Computed values

Ag self-diffusion in the Σ5 (210)[001] symmetric tilt GB of fcc Ag by RPBE (remark: the same calculation in r2SCAN missed its lab check; may depend on the cell's width) -> Em of the Ag vacancy along [12̄0] 0.30 eV, Ag self-interstitial migration energy along [12̄0] 0.34 eV